Simulation summary

Calculations on MnZn (space group P4/mmm, No. 123) (up-up-down spin configuration) with mBEEF yield a calculated energy band gap of 0.00 eV.

Calculations on Y2CoNi4Si3 (space group P-4m2) (+2% uniaxial strain along [100]) with TPSS yield a N(E) within ~0.2 eV of EF of 0.729 states/eV per atom, a spin polarization P close to the Fermi level of -10.13 % and a largest atomic spin magnetic moment of 1.655 μB.

Calculations on rock-salt scandium monoselenide (-4.5% biaxial strain in (111), no Poisson relaxation) with r²SCAN yield an average nearest-neighbor distance of 2.653 Å, a distance from scandium to the closest atom in its first coordination shell of 2.653 Å and a largest Sc–ligand distance in the first coordination shell of 2.653 Å.

With DFT-LDA, we obtain for YScTi2V2Ir4 (space group C222) (-4.5% biaxial strain in the (001) plane) a N(E) within ~0.2 eV of EF of 0.650 states/eV per atom.

With MACE-MPA-0 (machine-learned potential), we obtain for BeN₂Pb (space group I-42d, No. 122) an elastic stiffness coefficient c44 of 95.10 GPa, a νH of 0.304, a vL (polycrystal) of 5.440 km s⁻¹, a S-wave velocity of the polycrystalline material of 2.888 km s⁻¹ and a Debye temperature from elastic wave velocities of 419.6 K.

With vdW-DF-C09, we obtain for CuTe₄Ti₂ (space group C2/m, No. 12) an atomic volume of 23.6 Å3/atom.

Calculations on CaSn2Te3 (space group P-3m1) (+1% biaxial strain in the (0001) plane) with HSE yield an electron effective mass of 0.18 m_0.

Calculations on AgInSeTe (space group C2, No. 5) with HSE yield a calculated energy band gap of 0.99 eV.

With vdW-DF-cx+U, we obtain for BaCoO₈SSe (space group Cm, No. 8) (120° spin spiral) (remark: doubtful) an energy relative to the state initialized with parallel spins of 0.104 meV per Co atom.

With r²SCAN, we obtain for SrCaIrGaO6 (space group Cm) a magnetic moment of 0.20 μB/atom.

With rev-vdW-DF2, we obtain for Ag₂Ga₂ScSr (space group P-3m1, No. 164) an E_form of -0.45 eV/atom.

With TPSS, we obtain for Fe₂SiZn (space group P4/mmm, No. 123) (uniaxial strain ∥ [001]: +4.5%) a N(E) within ~0.2 eV of EF of 0.990 states/eV per atom, a Fermi-surface average of vF of 2.796 10⁵ m/s, a spin polarization P close to the Fermi level of -55.32 % and a largest atomic spin magnetic moment of 1.062 μB.

Calculations on GdSb₂Y (space group R-3m, No. 166) (using the GdYAs₂ cell parameters) with GGA-PBEsol yield a magnetic moment of 1.74 μB/atom.

With TASK, we obtain for As₂BaMgOSr₂ (space group I4mm, No. 107) (using the BaSr₂MgSb₂O cell parameters) (remark: doubtful) a mh* (harmonic average over directions) of 0.634 m_0.

With r²SCAN, we obtain for MnAl (manganese aluminum) (space group Pm-3m, No. 221) (biaxial ε∥ = +0.8%, (001) plane) (remark: doubtful) a strain energy of 0.646 meV per atom and a mean biaxial stress (tension positive) of 0.777 GPa.

With r²SCAN, we obtain for Mg₇S₃Te₄ (space group R3m, No. 160) a mh* (harmonic average over directions) of 0.562 m_0.